According to ωB97M-V/SMD//B3LYP-D4, neutral hydrolysis of the Si-O bond of Si(CF₃)(OH)₂-OSiH₃ in water (cluster model of a low-k film or silane monolayer) (associative route in pure H₂O, 3 explicit waters in addition to the reactants) (remark: this method missed its lab check; in ωB97M-V/SMD it lies below a neighboring minimum, so is no barrier from that side) has a Gibbs energy of the second transition state relative to the separated reactants (H transfer, 25 °C) of 35.5 kJ/mol and a Gibbs energy of the third transition state relative to the separated reactants (H transfer, 25 °C) of 36.4 kJ/mol.